Within HSEsol, a sheet of GaInTe2 (remark: doubtful) is found to have a VBM depth below vacuum of 5.90 eV.
A sheet of InSe (two monolayers stacked with a 180° twist, selenium above selenium) was studied in PBE+D3(BJ), where its adhesion energy between the two layers equals 0.185 J m-2.
ZrSnS3Te in P2 (2 + 2 superlattice) was studied in PET-OMAD-S (machine-learned potential), where its Voigt–Reuss–Hill shear modulus equals 5.60 GPa, its Young's modulus (Voigt–Reuss–Hill average) equals 14.18 GPa, its polycrystalline Poisson's ratio ν (Hill average) equals 0.265, its vL (polycrystal) equals 2.110 km s⁻¹, its transverse sound velocity vt of the polycrystalline aggregate equals 1.193 km s⁻¹ and its θD^el equals 126.5 K.
cubic BaHfO6SnSr in F-43m (superlattice with 1/1 periodicity) was studied in WC, where its calculated energy band gap equals 3.97 eV.